DFT results

## hafnium orthosilicate (space group P-3m1), pressure: 0.5 GPa
PBEsol results
m_h* (harmonic average over directions): 1.334 m₀